Q: What does DFT-r2SCAN give for H_i-Ti_Si in beta-trisilicon tetranitride in P63/m (μ_tot(q = -2) = 1 μB, μ_tot(q = -3) = 0 μB, q = -2 in a metastable atomic configuration) (remark: the pair isn't bound at some charges; such energies were too low in their lab check)?
A: The vertical defect-to-conduction-band transition energy, initial charge -3 is 1.72 eV and the vertical emission energy for radiative hole capture at charge state -3 is 3.27 eV.

Task: estimate the DFT-r2SCAN result for Be on Si's site next to Cl on C's site in 4H-SiC in P63mc (on the hexagonal site of C and the quasi-cubic site of Si, net spin 1 μB at charge 0 and 0 μB at charge -1) (remark: depends on the cell's size; such energies were too low in their lab check).
Answer: vertical defect-to-conduction-band transition energy, initial charge -1 0.68 eV and vertical emission energy for radiative hole capture at charge state -1 1.93 eV

Task: estimate the DFT-r2SCAN result for N on O's site in cubic Y2O3 in Ia-3 (net spin 1 μB at charge +2 and 0 μB at charge +1) (remark: one charge is never the lowest (negative U); the spin is unsure; the host also self-traps holes; such energies were too low in their lab check).
Answer: vertical absorption energy for exciting a valence band electron to the defect at charge +2 2.44 eV

Q: What does DFT-HSE06 give for P_O in β-gallia in C2/m (3-fold Ga-coordinated O site, mean distance 1.91 Å, total magnetic moment 0 μB for q = +3 and 1 μB for q = +2, metastable configuration for q = +3) (remark: it has rearranged away from the named sites; one charge is never the lowest (negative U); such energies were too low in their lab check)?
A: The vertical defect-to-conduction-band transition energy, initial charge +2 is 3.84 eV.